Crystal & Symmetry & System & Method & Remark & Result \\
\hline
Bi dissolved interstitially in a-SiCN:H with 39% H & - & +2 charge state, Fermi level at the middle of the gap, averaged over supercells using the most stable site in each & DD-PBE0 on r2SCAN geometries & not checked against measurements; the glass is a bond-switching model; the glass settled further in some cells & solution energy relative to a free Bi atom 2.02 eV \\
a-SiOCN containing 11 at.% H (Si$_{40}$O$_{40}$N$_{18}$C$_{10}$H$_{14}$ cell) & - & one Ar atom, most stable location in one simulation box, center-to-nearest-atom distance in undisturbed glass: 2.83 Å, shortest contact: Ar···H 2.83 Å & rev-vdW-DF2 on r2SCAN+rVV10 geometries & not checked against measurements; the glass is a bond-switching model & E(host + dissolved gas) − E(host) − E(free gas) -0.28 eV \\
TiAlN2 & I41/amd & W on Ti's site, an ordered alloy & optB86b-vdW on r2SCAN geometries & not checked against measurements & heat of solution of tungsten (references: bulk W and bulk Ti) 3.22 eV \\
interstitial Ga in amorphous SiO$_2$ & - & +3 charge state, Fermi level at the middle of the gap, averaged over supercells using the most stable site in each & r2SCAN & not checked against measurements; a learned potential made the glass & E$_{sol}$ (ref. bulk Ga) 6.54 eV; solution energy relative to a free Ga atom 3.70 eV \\
AlCTi$_2$ & P6$_3$/mmc, #194 & H at a vacancy trap on the Ti sublattice, H adjacent to 3 Ti, after one lattice Al hops into the Ti vacancy, counting the cost of creating the vacancy, H$_2$ gas as H source, pure Ti as sink for the removed atom & r2SCAN & not checked against measurements & E$_{sol}$ (no ZPE) 3.42 eV; ZPE-corrected solution energy 3.49 eV \\
vitreous SiO$_2$ & - & one HCl molecule, most stable location in one simulation box, center-to-nearest-atom distance in undisturbed glass: 3.31 Å, shortest contact: H···O 2.06 Å & r2SCAN+rVV10 & not checked against measurements; a learned potential made the glass & E(host + dissolved gas) − E(host) − E(free gas) -0.46 eV; ZPE correction to the solution energy 0.04 eV \\
vitreous Al$_2$O$_3$ & - & one He atom, most stable location in one simulation box, center-to-nearest-atom distance in undisturbed glass: 2.34 Å, shortest contact: He···Al 2.36 Å & rev-vdW-DF2 on r2SCAN+rVV10 geometries & not checked against measurements; a learned potential made the glass & E(host + dissolved gas) − E(host) − E(free gas) 0.29 eV \\
interstitial Sn in amorphous Ta$_{50}$C$_{25}$N$_{25}$ & - & relaxed from the largest voids, site-averaged & RPBE on r2SCAN geometries & not checked against measurements; a learned potential made the glass; the glass settled further at some sites & E$_{sol}$ (ref. bulk Sn) 2.21 eV \\
a-SiCN:H with 21 at.% H (modeled as Si$_{46}$N$_{32}$C$_{26}$H$_{28}$) & - & one He atom, most stable location in one simulation box, center-to-nearest-atom distance in undisturbed glass: 2.59 Å, shortest contact: He···H 2.59 Å & r2SCAN+rVV10 & not checked against measurements; the glass is a bond-switching model & E(host + dissolved gas) − E(host) − E(free gas) -0.05 eV; ZPE correction to the solution energy 0.01 eV \\
Si$_2$Ti & Fddd, #70 & Hf-for-Ti substitution ($\mathrm{Hf_{Ti}}$), chemical potentials bounded by the elemental phases or spontaneous vacancy formation, competing compounds not considered & optB86b-vdW on r2SCAN geometries & not checked against measurements & solution energy of Hf under Ti-rich conditions, relative to bulk Hf 0.35 eV; solution energy of Hf under Si-rich conditions, relative to bulk Hf -1.30 eV \\
Ta & Im$\bar{3}$m, #229 & Co interstitial defect ($\mathrm{Co_{i}}$) & RPBE on r2SCAN geometries & not checked against measurements & dissolution energy of Co, referenced to bulk Co 2.41 eV \\
AlRu & Pm$\bar{3}$m, #221 & Zn-for-Al substitution ($\mathrm{Zn_{Al}}$) & RPBE on r2SCAN geometries & not checked against measurements & heat of solution of zinc (references: bulk Zn and bulk Al) 1.66 eV \\
interstitial Mo in amorphous GeSe$_2$ & - & +3 charge state, Fermi level at the middle of the gap, averaged over supercells using the most stable site in each & DD-PBE0 on r2SCAN geometries & not checked against measurements; a learned potential made the glass; the guest binds to a flaw of the glass in some cells; the glass settled further in some cells & solution energy relative to a free Mo atom -3.24 eV \\
NiSi & Pnma, #62 & B at a vacancy trap on the Ni sublattice, B coordinated by 4 Si and 1 Ni, vacancy formation energy included, B from B$_2$H$_6$ releasing H$_2$, removed Ni referenced to elemental Ni & r2SCAN+rVV10 on rescaled r2SCAN geometries & not checked against measurements & E$_{sol}$ (no ZPE) 3.10 eV; ZPE-corrected solution energy (ZPE from r2SCAN) 2.76 eV \\
one In interstitial in hydrogenated amorphous silicon carbide, a-SiC:H, at 42% H & - & charge 0 e, most stable site in each amorphous cell, cell-averaged & r2SCAN & not checked against measurements; the glass is a bond-switching model & E$_{sol}$ (ref. bulk In) 2.03 eV; solution energy relative to a free In atom -0.37 eV \\
AlTi & P4/mmm, #123 & C at a vacancy trap on the Ti sublattice, C coordinated by 2 Al and 3 Ti, vacancy formation energy included, C from CH$_4$ releasing H$_2$, removed Ti referenced to elemental Ti & r2SCAN+rVV10 on rescaled r2SCAN geometries & not checked against measurements; run without spin, though r2SCAN would give the crystal moments; a site further from the vacancy may bind it more & E$_{sol}$ (no ZPE) 2.98 eV; ZPE-corrected solution energy (ZPE from r2SCAN) 2.42 eV \\